Calculated properties

According to r2SCAN, an O atom (bonded to 1 In, 1 Ga and 1 Zn; 2.68 Å from the defect) at an O vacancy holding one H (charge -1; as H on metal; the missing O was bonded to 1 In, 1 Ga and 2 Zn; nearest metals Ga at 1.9 Å, Zn at 2.0 Å, In at 2.2 Å, Zn at 2.7 Å and Ga at 3.5 Å) in InGaZnO4 (amorphous, low density, 5.53 g/cm³) (remark: not checked against measurements; a learned potential made the glass; it may ionize in a larger cell; metals trap two of the electrons, and in HSE06 such forms are almost never as stable as charge +1; without the cell's charged background, about 0.2 eV higher per unit of positive charge; with the core hole its sign may differ) has an initial-state ΔBE(O 1s) vs. the O mean in the defect-free film of -0.29 eV and an initial-state oxygen 1s core-electron binding energy minus that of the same atom without the defect of -0.05 eV.